First-principles data

formula & space group & method & magnetic moment [μB per atom] \\
\hline
LiCuMoO4 & I-4 & PBE & 0.00 \\